Simulation summary

- the reaction HCOOH* → HCO* + OH* on Rh(111) precovered with 1.9 acac per nm², 1.57 nm² cell, acac: acetylacetonate: optB88-vdW//rev-vdW-DF2 (remark: not checked against measurements) reaction energy relative to isolated adsorbed species, without coadsorbate interactions -0.05 eV
- AlHCl2* → AlCl2* + H* on Co(0001): rev-vdW-DF2 (remark: this method puts whole depositions too far uphill; a bond is so stretched that an adsorbate may be little more than its pieces) reaction energy relative to isolated adsorbed species, without coadsorbate interactions -0.56 eV
- step NH3* → NH2* + H* on p-cymene-precovered Ru(10-15) (0.6 p-cymene/nm²), 1.69 nm² cell, cymene: p-cymene: r²SCAN+rVV10//rev-vdW-DF2 (remark: not checked against measurements; the search may have missed a lower arrangement of the layer) reaction energy relative to isolated adsorbed species, without coadsorbate interactions -0.84 eV
- reaction Al(EtCp)Cl* → AlCl* + (EtCp)* on Al/Ru-terminated RuAl(110): optB88-vdW//rev-vdW-DF2 (remark: this method puts whole depositions too far uphill; an adsorbate's ring lies on the surface, and has nearly left its metal) reaction energy relative to isolated adsorbed species, without coadsorbate interactions -0.24 eV
- reaction CHCHCHCHCCH* + O* → CHCCHCHCCH* + OH* on the W(110) surface: r²SCAN+rVV10//rev-vdW-DF2 (remark: not checked against measurements) reaction energy relative to isolated adsorbed species, without coadsorbate interactions 0.17 eV
- dimerized diamond(100)-(2×1) surface with a full monolayer of H, one per dimer atom, etch step (*C)2(*CH)CH → the surface without it + CH2(g) (CH2 leaving, with its neighbour's H), surface area of 1.01 nm² per cell: rev-vdW-DF2//r²SCAN+rVV10 (remark: not checked against measurements) ΔEr to the separated products at the best site found 10.60 eV
- alpha-cristobalite SiO2 (101) surface, single silanol coverage 4.9 /nm², reaction O-GaMe2* + O3 → O-GaMe(OOOMe)* (oxidant's insertion; following O-H* + GaMe3 → O-GaMe2* + CH4; the grafted Ga is bonded to one O and one OH of the surface), A = 1.63 nm² per surface cell: ωB97M-V//r²SCAN+rVV10 (remark: not checked against measurements) E_rxn (product vs. separated reactants) -3.16 eV, reaction energy for the lowest-energy site found, from separated reactants to product -3.30 eV
- reaction Ni(Cp)* + H* → Ni* + CpH* on Al-terminated Ni2Al3(10-11): optB88-vdW//rev-vdW-DF2 (remark: this method puts whole depositions too far uphill) reaction energy relative to isolated adsorbed species, without coadsorbate interactions 0.78 eV
- SiOCN glass (H atomic fraction 11%, model stoichiometry Si40O40N18C10H14), reaction Si-N + H2S → Si-SH + H-N of one molecule with one Si-N bond, N bound to 3 Si is displaced from Si with 2 O and 2 N ligands, at a single representative 1.74 Å bond forming Si–N–Si angles of 107° and 124°: r²SCAN+rVV10 (remark: this method missed its lab check on reaction energies; the glass is a bond-switching model) reaction energy relative to the gas-phase molecule and the pristine glass (negative = exothermic) 1.79 eV
- Ta(110) clean surface, reaction OH* → O* + H* (ligand's decomposition on a metal; following H2O → OH* + H), A = 1.23 nm² per surface cell: r²SCAN+rVV10 (remark: not checked against measurements) ΔrE -1.66 eV
- clean GaN(000-1) surface with gallium adatoms in a (2×2) arrangement, reaction Si2H6(g) → SiH3* + SiH3* (dissociative adsorption; SiH3 goes to the Ga adatom and SiH3 to the N rest atom) at an adatom and the nearest rest atom (bare Ga and bare N), A = 1.05 nm² per surface cell: HSE06-D3(BJ)//r²SCAN+rVV10 (remark: not checked against measurements) reaction energy for the lowest-energy site found, from separated reactants to product -3.96 eV
- amorphous ZnSnO3, reaction Zn-O + HF → Zn-F + H-O of one molecule with one Zn-O bond, at one 2.09 Å bond picked as typical, with the attacked Zn bonded to 5 O, and the leaving O to 2 Sn and 1 Zn at angles of 97° and 122° to the bond: r²SCAN+rVV10 (remark: this method missed its lab check on reaction energies; a learned potential made the glass; other bonds change too; the search is unsure in glasses with a metal; the molecule falls apart with no barrier; the attacked bond doesn't fully break; includes a lasting rearrangement of the glass) reaction energy relative to the gas-phase molecule and the pristine glass (negative = exothermic) 0.26 eV
- the reaction CH3CH2OH* → CH3CH2O* + H* on Mo(110) precovered with 2.9 (CH3)3CN per nm², 1.75 nm² cell: r²SCAN+rVV10//rev-vdW-DF2 (remark: not checked against measurements) reaction energy relative to isolated adsorbed species, without coadsorbate interactions -1.70 eV
- a-SiC:H (42 at.% H, Si40C44H60), reaction Si-H + CH3OH → Si-OCH3 + H2 of one molecule with one Si-H bond, at one 1.5 Å bond picked for a low transition state and for a low product, with the attacked Si bonded to 1 H and 3 C, and the leaving H to 1 Si: r²SCAN on r²SCAN+rVV10 geometries (remark: the same calculation in r2SCAN+rVV10 missed its lab check on reaction energies; the glass is a bond-switching model) reaction energy ΔE (from the isolated molecule and bare glass, byproduct released as gas, negative if favorable) -0.78 eV
- porous organosilicate glass (SiCOH) with two methyl groups to three Si (modelled as Si27C18O45H54), reaction Si-CH3 + H2S → Si-SH + CH4 of one molecule with one Si-CH3 bond, at one 1.84 Å bond picked as typical, with the attacked Si bonded to O at 1.62, O at 1.62, O at 1.64 and C at 1.84 Å, and the leaving C to H at 1.09, H at 1.09, H at 1.09 and Si at 1.84 Å at angles of 111°, 111° and 111° to the bond: r²SCAN+rVV10 (remark: this method missed its lab check on reaction energies; the glass is a bond-switching model) reaction energy ΔE (from the isolated molecule and bare glass, byproduct released as gas, negative if favorable) -0.61 eV
- amorphous Si52N56H16 (a model of Si-rich SiN:H at 13 at.% H concentration), reaction Si-N + HCl → Si-Cl + H-N of one molecule with one Si-N bond, on average for 3 bonds taken as representative: rev-vdW-DF2 on r²SCAN+rVV10 geometries (remark: the same calculation in r2SCAN+rVV10 missed its lab check on reaction energies; the glass is a bond-switching model; many such bonds gave no path; at some sites the attacked bond doesn't fully break) reaction energy relative to the gas-phase molecule and the pristine glass (negative = exothermic) 0.67 eV